WS2, recoiling S atom, 2H polytype, bonded to 3 W, 150-atom cell at 0 K, at r2SCAN+rVV10's lattice, kicked about 3° off [000-1], 128° from pointing at a bonded neighbour, on a line that passes 0.2 Å from the W atom 4.7 Å ahead / r2SCAN molecular dynamics (remark: not checked against measurements; not every stronger kick left damage; from the kinematics of one head-on collision with a free atom) / minimum hydrogen ion kinetic energy to reach the recoil threshold for any stable defect 73.5 eV / minimum helium ion kinetic energy to reach the recoil threshold for any stable defect 22.0 eV / minimum boron ion kinetic energy to reach the recoil threshold for any stable defect 11.5 eV / minimum fluorine ion kinetic energy to reach the recoil threshold for any stable defect 9.30 eV / minimum argon ion kinetic energy to reach the recoil threshold for any stable defect 8.80 eV / minimum arsenic ion kinetic energy to reach the recoil threshold for any stable defect 10.4 eV
molybdenum disulfide, recoiling S atom, 2H polytype, bonded to 3 Mo, 150-atom cell at 0 K, at r2SCAN+rVV10's lattice, kicked along [0.7 0.3 -1 0.48], 31° from pointing at a bonded neighbour, on a line that passes 0.8 Å from the S atom 4.4 Å ahead / r2SCAN molecular dynamics (remark: not checked against measurements; from the kinematics of one head-on collision with a free atom) / minimum hydrogen ion kinetic energy to reach the recoil threshold for any stable defect 415 eV / minimum helium ion kinetic energy to reach the recoil threshold for any stable defect 124 eV / minimum boron ion kinetic energy to reach the recoil threshold for any stable defect 65.1 eV / minimum fluorine ion kinetic energy to reach the recoil threshold for any stable defect 52.5 eV / minimum argon ion kinetic energy to reach the recoil threshold for any stable defect 49.7 eV / minimum arsenic ion kinetic energy to reach the recoil threshold for any stable defect 58.5 eV
tungsten diselenide, recoiling Se atom, 2H polytype, bonded to 3 W, 150-atom cell at 0 K, at r2SCAN+rVV10's lattice, kicked along [0.7 0.3 -1 0.48], 31° from pointing at a bonded neighbour, on a line that passes 0.9 Å from the Se atom 4.6 Å ahead / r2SCAN molecular dynamics (remark: not checked against measurements; from the kinematics of one head-on collision with a free atom) / minimum hydrogen ion kinetic energy to reach the recoil threshold for any stable defect 1300 eV / minimum helium ion kinetic energy to reach the recoil threshold for any stable defect 351 eV / minimum boron ion kinetic energy to reach the recoil threshold for any stable defect 152 eV / minimum fluorine ion kinetic energy to reach the recoil threshold for any stable defect 103 eV / minimum argon ion kinetic energy to reach the recoil threshold for any stable defect 72.3 eV / minimum arsenic ion kinetic energy to reach the recoil threshold for any stable defect 64.5 eV
disilicon dinitride oxide, recoiling N atom, sinoite structure, axes c < b < a, bonded to 3 Si, 200-atom cell at 0 K, kicked along [-0.82 0.89 1], 38° from pointing at a bonded neighbour, on a line that passes 1.0 Å from the O atom 2.5 Å ahead / r2SCAN molecular dynamics (remark: this method missed its lab check in oxides; from the kinematics of one head-on collision with a free atom) / minimum hydrogen ion kinetic energy to reach the recoil threshold for any stable defect 78.6 eV / minimum helium ion kinetic energy to reach the recoil threshold for any stable defect 28.5 eV / minimum boron ion kinetic energy to reach the recoil threshold for any stable defect 20.0 eV / minimum fluorine ion kinetic energy to reach the recoil threshold for any stable defect 20.2 eV / minimum argon ion kinetic energy to reach the recoil threshold for any stable defect 25.6 eV / minimum arsenic ion kinetic energy to reach the recoil threshold for any stable defect 37.1 eV
Sb2Te3, recoiling Te atom, tetradymite structure, bonded to 6 Sb, 140-atom cell at 0 K, at r2SCAN+rVV10's lattice, kicked along [0.66 -1 0.34 -0.02], 48° from pointing at a bonded neighbour, on a line that passes 0.9 Å from the Te atom 4.2 Å ahead / r2SCAN molecular dynamics (remark: not checked against measurements; from the kinematics of one head-on collision with a free atom) / minimum hydrogen ion kinetic energy to reach the recoil threshold for any stable defect 482 eV / minimum helium ion kinetic energy to reach the recoil threshold for any stable defect 127 eV / minimum boron ion kinetic energy to reach the recoil threshold for any stable defect 52.1 eV / minimum fluorine ion kinetic energy to reach the recoil threshold for any stable defect 33.2 eV / minimum argon ion kinetic energy to reach the recoil threshold for any stable defect 20.7 eV / minimum arsenic ion kinetic energy to reach the recoil threshold for any stable defect 16.1 eV
cubic gallium phosphide [#216], recoiling Ga atom, bonded to 4 P, 144-atom cell at 0 K, kicked along [-1 1 0.2], 43° from pointing at a bonded neighbour, on a line that passes 0.5 Å from the Ga atom 3.8 Å ahead / r2SCAN molecular dynamics (remark: not checked against measurements; from the kinematics of one head-on collision with a free atom) / minimum hydrogen ion kinetic energy to reach the recoil threshold for any stable defect 222 eV / minimum helium ion kinetic energy to reach the recoil threshold for any stable defect 60.9 eV / minimum boron ion kinetic energy to reach the recoil threshold for any stable defect 26.9 eV / minimum fluorine ion kinetic energy to reach the recoil threshold for any stable defect 18.6 eV / minimum argon ion kinetic energy to reach the recoil threshold for any stable defect 13.5 eV / minimum arsenic ion kinetic energy to reach the recoil threshold for any stable defect 12.5 eV